DFT (PBE) gives In_Cd (site 1 of 2) in trigonal ZnCd2S3 (P3m1, #156) (1/8 substitution) a cell parameter a of 4.090 Å, a c-axis lattice parameter of 10.13 Å, an average nearest-neighbor distance at the 4-coordinate dopant site of 2.564 Å and a per-atom volume change ΔV/V0 of 1.680 %.
DFT (PBE) gives Ga_Mg in hexagonal VMgAs2 (P63/mmc, #194) (1/8 substitution) a cell parameter a of 3.523 Å, a c-axis lattice parameter of 13.55 Å, an average nearest-neighbor distance at the 6-coordinate dopant site of 2.743 Å and a per-atom volume change ΔV/V0 of -0.179 %.
DFT (PBE) gives orthorhombic Au2Cs2Br3Cl3 (Fmm2, #42) a cell parameter a of 11.04 Å, a lattice constant b of 11.69 Å, a c-axis lattice parameter of 10.91 Å, a mass density of 4.744 g/cm3, a ⟨dNN⟩ of 2.708 Å and a shortest interatomic distance of 2.344 Å.
DFT (PBEsol) predicts that orthorhombic Hf2SrBaO6 (Imm2, #44) has a cell parameter a of 5.813 Å, a lattice constant b of 8.185 Å, a c-axis lattice parameter of 5.826 Å, a mass density of 8.122 g/cm3, a ⟨dNN⟩ of 2.178 Å and an average nearest-neighbor distance around Hf (CN = 6) of 2.072 Å.
DFT (PBEsol) gives Pt_Ni in melonite (NiTe2) (1/9 substitution) a cell parameter a of 3.878 Å, a c-axis lattice parameter of 5.108 Å, an average nearest-neighbor distance at the 6-coordinate dopant site of 2.670 Å and a per-atom volume change ΔV/V0 of 1.284 %.
As measured, PdSe2 (distorted pyrite-type orthorhombic, Pbca) has a density of 6.77 g/cm³. DFT (PBE) predicts that pyrite-type PdSe2 has a cell parameter a of 6.268 Å, a mass density of 7.132 g/cm3, a ⟨dNN⟩ of 2.501 Å and an average nearest-neighbor distance around Se (CN = 4) of 2.579 Å.
DFT (r2SCAN) gives Ga_Si (site 4 of 13) in triclinic Ge3Si13 (P1, #1) (1/26 substitution) a cell parameter a of 3.870 Å, a lattice constant b of 6.723 Å, a c-axis lattice parameter of 12.89 Å, an average nearest-neighbor distance at the 4-coordinate dopant site of 2.406 Å and a per-atom volume change ΔV/V0 of 0.459 %.
r²SCAN+D3(BJ) gives monoclinic MoW3S7Te (Cm, #8) a cell parameter a of 12.92 Å, a lattice constant b of 3.218 Å, a c-axis lattice parameter of 11.09 Å, a mass density of 7.258 g/cm3, a ⟨dNN⟩ of 2.424 Å and a β (conventional cell) of 97.34 deg.